Simulation summary

| Crystal | Case | Method | Remark | ω_max of the defect (harmonic, host fixed) [cm⁻¹] | Average Bader charge of those O atoms [e] |
|---|---|---|---|---|---|
| absorbed moisture (a single H2O, molecular or as two -OH groups) in amorphous indium-gallium-zinc oxide with a metal atom ratio of 2:1:1 | charge 0, as two hydroxyls, with O bonded to Ga at 1.86 Å, Zn at 1.95 Å, and O bonded to Ga at 2.03 Å, Zn at 2.05 Å, In at 2.21 Å | r2SCAN meta-GGA | a learned potential made the glass | 3339 | -1.29 |